First-principles data

DFT (r2SCAN) predicts that VMoN2 (space group P-6m2, hexagonal) (+1.5% uniaxial strain along [11-20]) has a DOS near EF (about ±0.2 eV) of 0.492 states/eV per atom and an average electron speed at the Fermi level of 4.091 10⁵ m/s.
DFT (r2SCAN) gives AgAl (space group Fd-3m, cubic) a DOS near EF (about ±0.2 eV) of 0.432 states/eV per atom and an average electron speed at the Fermi level of 8.968 10⁵ m/s.
MS2 gives antifluorite Rh2P (on the lattice of Rh2As) a DOS near EF (about ±0.2 eV) of 0.350 states/eV per atom and an average electron speed at the Fermi level of 8.051 10⁵ m/s.
DFT-PBEsol gives FeCoB2 (space group I-4m2) (+0.5% uniaxial strain along [100]) a DOS near EF (about ±0.2 eV) of 0.564 states/eV per atom, a spin polarization near EF of -43.58 %, a largest local spin magnetic moment μ_spin of 1.483 μ_B, a strain energy Es of 0.198 meV/atom and a tension-positive uniaxial stress of 1.575 GPa.
DFT-PBE predicts that Fe2CoMn (space group Imm2, orthorhombic) (remark: doubtful) has a DOS near EF (about ±0.2 eV) of 1.352 states/eV per atom and an average electron speed at the Fermi level of 2.851 10⁵ m/s.
DFT-PBEsol predicts that Bi2RuFeO6 (space group R3) (-0.5% biaxial strain in the (0001) plane) has a DOS near EF (about ±0.2 eV) of 0.675 states/eV per atom, a spin polarization near EF of 23.01 %, a largest local spin magnetic moment μ_spin of 3.596 μ_B, a strain energy Es of 0.449 meV/atom and an average in-plane stress (tensile positive) of -1.156 GPa.
rSCAN gives Ta2NbSi6 (space group C222) (-1% biaxial strain in the (001) plane) a DOS near EF (about ±0.2 eV) of 0.323 states/eV per atom.
TPSS gives HfNbN2 (space group P4/mmm, tetragonal) a DOS near EF (about ±0.2 eV) of 0.424 states/eV per atom.